Calculated properties

## Re (P63/mmc), free-standing 0.45 nm diameter [2-1-10] nanowire, 3 atoms per repeat
RPBE on rescaled r²SCAN geometries results
remark: not checked against measurements
excess energy over the bulk crystal (0 K): 2.765 eV/atom
excess energy per nominal surface area (0 K): 3.34 J/m²

## indium gallium oxide (amorphous, 3 In per 1 Ga), In atom (neighbours O at 2.05, 2.08, 2.11, 2.13 and 2.33 Å; nearest metal Ga at 2.99 Å; 3.94 Å from the defect) at interstitial H (charge +1; as a hydroxyl; nearest metals In at 2.4 Å, In at 2.6 Å, In at 2.6 Å, In at 2.8 Å and In at 2.9 Å)
HSE06 ΔSCF on r²SCAN geometries results
remark: not checked against measurements; a learned potential made the glass; without the cell's charged background, about 0.2 eV higher per unit of positive charge
core-level In 3d binding-energy shift (relative to its element's mean in the defect-free film): 0.46 eV

## indium zinc oxide (amorphous, 1 In per 3 Zn), O atom (bonded to 1 In and 3 Zn; 3.35 Å from the defect) at an O vacancy (charge +2; the missing O was bonded to 4 Zn; nearest metals Zn at 2.2 Å, Zn at 2.4 Å, Zn at 2.5 Å, Zn at 2.8 Å and Zn at 3.5 Å)
HSE06 on r²SCAN geometries results
remark: such values missed their lab check; a learned potential made the glass
quadrupole coupling C_Q of ¹⁷O: 1.90 MHz

## α-Al2O3 (R-3c, no. 167), point defect Hg_Al, charge +2, spin 1/2, about C1 symmetry, nucleus: O with 3 Al at 1.93 to 2.11 Å and 1 Hg at 2.05 Å, 2.68 Å from the atom with the most spin
HSE06 results
net p spin on the atom (in its PAW sphere): 0.054 electrons

## H-terminated Si(111) (one H per surface Si) after addition of 2.6 HCl per nm², recoil ejection of Si from the surface, kick along the outward normal to the Si atom and not to its ligands, which has 1 Si-Si and 3 Si-Cl bonds to the surface or its ligands and lies 0.82 Å below the highest atom, 1.15 nm² cell at 0 K
r²SCAN molecular dynamics results
remark: this method missed its lab check on differences between elements' cohesive energies; may be off, as the trajectory didn't conserve energy well; from the kinematics of one elastic head-on hit from behind, so not a sputtering threshold
minimum He ion energy to give the threshold recoil: 10.6 eV
minimum Ne ion energy to give the threshold recoil: 4.74 eV
minimum Ar ion energy to give the threshold recoil: 4.76 eV
minimum Kr ion energy to give the threshold recoil: 6.14 eV
minimum Xe ion energy to give the threshold recoil: 7.95 eV
minimum electron energy to give the threshold recoil: 56.0 keV

## gaseous AlBr3(C2H4), name: tribromo(ethylene)aluminium
binary-encounter-Bethe (BEB) theory on Hartree-Fock orbitals with an ωB97M-V threshold results
remark: this method missed its lab check
peak total electron-impact ionization cross section: 19.0 Å²

## AlN(10-10) fully covered with Al–NH2 and N–H groups (one adsorbate per top-layer Al or N), band of the N-H stretch of weakly hydrogen-bonded NH bonded to Al and Hf (one mode per cell) at the reacting site after the step N-H* + Hf(NEtMe)4 → N-Hf(NEtMe)3* + HNEtMe, supercell cross-section 0.9 nm²
r²SCAN+rVV10 results
remark: the product may have lower forms
mean length of the stretching bonds: 1.024 Å
hydrogen-bond length from H to N: 2.50 Å

## one S atom on free-standing graphene with a single C vacancy whose 3 rim atoms are replaced by N
RPBE-D3(0) on r²SCAN+rVV10 geometries results
remark: r2SCAN+rVV10 missed the one such barrier measured; bonds of the sheet break open; partly strain, at r2SCAN+rVV10's lattice constant
energy relative to the free atom (at the transition state for passing through): 1.02 eV
energy relative to an adatom on the pristine sheet (at the transition state for passing through): 1.63 eV

## isolated slab of 6 cation layers cleaved from bulk rutile GeO2 (P42/mnm) along the (110) plane, 2×1 in-plane supercell, unpassivated
r²SCAN+rVV10 results
remark: not checked against measurements
mean cation Bader charge in cation layer 1 (counted from the surface, mean of both faces): 2.51 e
mean cation Bader charge in cation layer 2 (counted from the surface, mean of both faces): 2.59 e
mean cation Bader charge in cation layer 3 (counted from the surface, mean of both faces): 2.59 e

## gallium zinc oxide (amorphous, 1 Ga per 5 Zn), metal with a share of the trapped electrons at an O vacancy (charge 0)
HSE06 ΔSCF on r²SCAN geometries results
remark: not checked against measurements; a learned potential made the glass
core-level Ga 2p binding-energy shift (relative to its element's mean in the defect-free film, mean over 17 sites where that is Ga): -0.36 eV
core-level Ga 2p binding-energy shift (relative to its element's mean in the defect-free film, lowest of 17 sites where that is Ga): -0.90 eV
core-level Ga 2p binding-energy shift (relative to its element's mean in the defect-free film, highest of 17 sites where that is Ga): 0.08 eV
scatter (1σ) of the core-level Ga 2p binding-energy shift (over 17 sites where that is Ga): 0.30 eV

## one Rh atom filling a monovacancy 2.2 Å beneath the Ti(0001) surface
rev-vdW-DF2 results
remark: magnetic, but relaxed without spin
height of Rh above the clean surface's top atoms: -2.41 Å
displacement of Rh from the lattice site: 0.24 Å
distance from Rh to the nearest Ti: 2.55 Å
Bader charge of Rh: -2.12 e
largest displacement of a host atom: 0.46 Å

## polar orthorhombic (Pca21) HfO2 with In on 6.25% of the cation sites and compensating vacancies on 1.56% of the O sites, (001) film at -2% biaxial strain, one quasi-random Hf30In2O63 cell, uniform polarization reversal with the polar and spacer layers swapping roles
PBEsol results
remark: the same calculation in r2SCAN+rVV10 missed its lab check; real films switch at far lower fields
intrinsic coercive field from the path's steepest slope (forward): 15.7 MV/cm
intrinsic coercive field from the path's steepest slope (backward): 13.8 MV/cm

## elementary step CH3N* → CH3* + N* on the Al/Cu-terminated θ-CuAl2(101) surface
optB88-vdW//rev-vdW-DF2 results
remark: not checked against measurements; the surface itself rearranges
reaction energy (each species adsorbed separately): -0.51 eV

## hexafluorobutadiene adsorbed on bare monoclinic HfO2(001), coverage 0.95 per nm², reacted: split into C4F4 (on Hf and O) and 2 × F (on Hf), 2 C-F bonds opened
r²SCAN+rVV10 results
remark: not checked against measurements; the surface is metastable, as it has a lower form; other products may be lower
reactive adsorption energy from the gas (negative if exothermic): -6.03 eV

## homogeneous gas reaction Ta(CH3)3Cl2 + NH2 → Ta(CH2)(CH3)2Cl2 + NH3 (abstraction route)
ωB97X-D3(BJ) results
C-H distance (reacting bond in the first reactant): 1.10 Å
C-H Mayer bond order (reacting bond in the first reactant): 0.93
Hirshfeld charge on the Ta in the first reactant: 0.68 e
Hirshfeld charge on the C at the reaction site in the first reactant: -0.27 e

## Rh_6 on bare La2O3(0001) (hexagonal phase), non-reacted adsorption configuration
r²SCAN+rVV10 results
remark: this method missed its lab check
energy of the heaped or upright form less the flat-lying form: -1.02 eV

## the gas-phase ion-pair formation e⁻ + Y(NH2)(NMe2)2 → Y(NH2)(NMe2)⁺ + NMe2⁻ + e⁻
ωB97M-V//ωB97X-D3(BJ) results
remark: not checked against measurements
thermochemical threshold energy at 0 K: 8.38 eV

## initially bare GaAs(110), after adsorbing 11.8 H per nm², reaction H(g) → H(surface), 1.35 nm² cell
HSE06//r²SCAN+rVV10 results
remark: r2SCAN+rVV10 missed its lab check on metals; a rebuilt layer, which a real surface needn't reach
mean reaction energy (from zero up to this coverage): -2.28 eV

## conversion of surface-bound NH3 to surface-bound NH2 and one H adatom on Rh(211) with acac preadsorbed at an areal density of 1.7 nm⁻², 1.78 nm² cell, acac: acetylacetonate
harmonic transition-state theory on rev-vdW-DF2 results
remark: this method missed its lab check on clean surfaces' barriers; any barrier to entering the layer is left out
log10 of the reaction probability per collision from the gas (300 °C, if the layer doesn't block it): -0.4

## Zn segregating to the (21-31) twin boundary of hexagonal close-packed Ru, solute at the most compressed Ru site of the GB, 1 atom per 0.93 nm²
r²SCAN results
remark: this method missed its lab check
segregation energy from a substitutional site in bulk Ru (negative if bound): -0.33 eV

## indium zinc oxide (amorphous, 2 In per 1 Zn), H atom (of a hydroxyl; nearest O at 1.023 and 1.52 Å; its O has Zn at 2.12 Å (which has 4 O), In at 2.13 Å (5 O), In at 2.25 Å (6 O)) at interstitial H (charge +1; as a hydroxyl; nearest metals In at 2.6 Å, In at 2.7 Å, In at 2.7 Å, Zn at 2.8 Å and In at 2.9 Å)
r²SCAN results
remark: such values missed their lab check, which had only other elements; a learned potential made the glass; includes a lasting rearrangement of the glass
quadrupole coupling C_Q of ²H: 0.143 MHz
field-gradient asymmetry η: 0.02

## AlN, layered hexagonal, buckling suppressed by constraint, cation-site dopants Be (8.33%) and Zr (8.33%), σ = 0, single SQS configuration, Al40Be4Zr4N48
PBEsol results
remark: not checked against measurements
energy relative to the wurtzite phase: 144.7 meV per formula unit

## amorphous oxide with a metal composition of In:Ga:Zn = 3:2:1, In atom (bonded to 5 O; to 6 O without the defect; 2.58 Å from the defect) at an O vacancy (charge +2; the missing O was bonded to 2 In, 1 Ga and 1 Zn; nearest metals In at 2.5 Å, Zn at 2.5 Å, In at 2.6 Å, Ga at 3.1 Å and Ga at 3.1 Å)
HSE06 on r²SCAN geometries results
remark: such values missed their lab check, which had only other elements; a learned potential made the glass
quadrupole coupling C_Q of ¹¹⁵In: 208 MHz

## LiF (Fm-3m, no. 225), (111) cleavage, cleaved between atomic layers 1.15 Å apart, one surface Li-terminated and the other F-terminated
r²SCAN+rVV10 on r²SCAN geometries results
remark: not checked against measurements; a lower structure may be missing; may depend on the slab's thickness
relaxed work of separation (both faces together, in the 1×1 cell): 9.68 J/m²